DFT results

compound & space group & system & functional & remark & volume [A^3/atom] \\
\hline
monoclinic AsCdI & P2$_1$/m & biaxially strained by +1.5% in the (001) plane & rVV10 & - & 35.1 \\
monoclinic barium oxide (BaO$_6$) & C2/c & - & r²SCAN & - & 15.1 \\
monoclinic Fe$_3$CoMn$_2$ intermetallic & C2/m & biaxially strained by -1.6% in the (001) plane & PBEsol & doubtful & 10.1 \\
orthorhombic technetium platinum oxide (TcPt$_3$O$_6$) & Cmmm & - & HSE06 & - & 11.1 \\
HfTiNi2Cu2In2 & I-4 & - & MACE-MPA-0 (machine-learned potential) & - & 16.1 \\
tetragonal rubidium potassium cadmium oxide (RbKCdO$_2$) & I4mm & biaxially strained by +3% in the (001) plane & mBEEF & - & 25.1 \\
monoclinic hafnium titanium palladium phosphide (Hf$_2$TiPd$_4$P$_4$) & Pm & - & r²SCAN & - & 16.1 \\
orthorhombic Ge$_2$Hf$_2$Pd$_4$Si$_2$Zr & Immm & - & PET-OMat-S (machine-learned potential) & - & 16.6 \\
tetragonal cesium potassium copper carbide (CsKCu$_2$C$_4$) & P4/mmm & - & r²SCAN & - & 25.9 \\
hexagonal YRu$_2$Cd$_3$ intermetallic & P6/mmm & - & r²SCAN & - & 19.9 \\
monoclinic N$_8$Si$_3$Sn$_3$ & C2 & - & PBEsol & - & 12.1 \\
triclinic BGaIn$_2$NP$_3$ & P1 & biaxially strained by -1% in the (010) plane & PBEsol & - & 17.1 \\